DFT results

formula	case	theory	remark	result
amorphous SiO2 with a surface OH density of 4.1 nm⁻²	B atom (in BCl; bonded to Cl, and to 2 O of the surface) of the adsorbed product of the step O-H* + O-BCl2* → (O)2BCl* + HCl (earlier: BCl3 binds at O-H and loses Cl as HCl), areal coverage of 0.69 per square nanometer	r2SCAN+rVV10	one small patch, and a learned potential made the glass; the surface is metastable, as it has a lower form; the product may have lower forms	B–Cl bond length 1.76 angstrom; shortest B–O bond length to the surface 1.34 angstrom; d_max(B–O_surf) 1.35 angstrom; height along the surface normal, measured from the adsorbate-free slab's topmost heavy atom 0.2 angstrom
gas-phase reaction AlH(CH3)Cl → Al(CH3)Cl + H	-	a collision-limit estimate on ωB97M(2)//PBE0-D3(BJ) with Lindemann falloff	not checked against measurements	log10 of an upper bound on the rate constant in s⁻¹ at 300 °C, in 100 Pa of N2 -15.9